Simulation summary

DFT (PBEsol) predicts that Sc$_{2}$Se$_{2}$Te [Immm] has a bulk modulus of 45 GPa.